Simulation summary

the aluminum vacancy defect on the (100)-oriented surface of CsCl-type OsAl terminated by Al atoms (lowest-energy termination, no surface reconstruction) was studied in RPBE (remark: not checked against measurements; uses lower magnetic states in which it wasn't relaxed), where its effective formation energy (against the bulk, stoichiometric crystal at 300 °C) equals 1.00 eV.
Within r²SCAN, the Ru-site vacancy at the Al/Ru-terminated surface of the Os₂Al₃-type Ru₂Al₃(112) slab (lowest-energy termination, no surface reconstruction) (remark: not checked against measurements; uses lower magnetic states in which it wasn't relaxed; this ideal face wouldn't be stable in equilibrium) is found to have an effective formation energy (against the bulk, stoichiometric crystal at 300 °C) of -0.13 eV.
the Ni adatom on Ni/Si-terminated MnP-type NiSi(010) (ideal cut) was studied in r²SCAN (remark: not checked against measurements; its lowest form is Si vacancy plus Si on Ni's site plus 2 × Ni adatom; this ideal face wouldn't be stable in equilibrium), where its effective formation energy (against the bulk, stoichiometric crystal at 300 °C) equals 0.13 eV.
Within GGA-PBEsol, the Al vacancy on Al-terminated D023 Al3Zr(103) (ideal cut, lowest-energy termination) (remark: not checked against measurements; this ideal face wouldn't be stable in equilibrium) is found to have an effective formation energy (against the bulk, stoichiometric crystal at 300 °C) of -0.13 eV.
Within RPBE, a surface Al vacancy on C2/m CuAl(201̄) with Al/Cu termination (ideal cut, cell with β = 125°) (remark: not checked against measurements; a lower form of the defect may exist; another, rearranged cut of this plane is lower; this ideal face wouldn't be stable in equilibrium) is found to have an effective formation energy (against the bulk, stoichiometric crystal at 300 °C) of 0.80 eV.
the Al vacancy on Al/Ru-terminated CsCl-type RuAl(110) (ideal cut) was studied in GGA-PBEsol (remark: not checked against measurements; its lowest form is Ru vacancy plus Ru on Al's site; uses lower magnetic states in which it wasn't relaxed), where its effective formation energy (against the bulk, stoichiometric crystal at 300 °C) equals 1.49 eV.
Sc on Al's site paired with one Al vacancy in Al2Sc (Fd-3m) was studied in r²SCAN (remark: this method missed its lab check on diffusion in compounds), where its effective formation energy (stoichiometric crystal at 300 °C) equals 2.72 eV.
Within GGA-PBEsol, the Si-site vacancy at the Ca/Si-terminated surface of the CrB-type CaSi(001) slab (ideal truncation of the bulk crystal) (remark: not checked against measurements; this ideal face wouldn't be stable in equilibrium) is found to have an effective formation energy (against the bulk, stoichiometric crystal at 300 °C) of 0.03 eV.